Simulation summary

C4H14N2O7S2Zn [P-1]
functional: r2SCAN+rVV10
formation energy: -0.68 eV/atom

YCu9Ag2 [R-3m]
functional: r2SCAN
formation energy: -0.08 eV/atom

CrCoRh2 [Pmmm]
functional: r2SCAN
formation energy: -0.05 eV/atom

ScPt2Si3 [C2/m]
functional: r2SCAN
formation energy: -0.79 eV/atom

TiV3Se8 [R-3m]
functional: r2SCAN+rVV10
formation energy: -0.95 eV/atom

C17H13F4NOS [P-1]
functional: r2SCAN+rVV10
formation energy: -0.33 eV/atom

Zr10WSb5 [I422]
functional: r2SCAN
formation energy: -0.66 eV/atom

Au5Zn5Al2 [R-3m]
functional: r2SCAN
formation energy: -0.22 eV/atom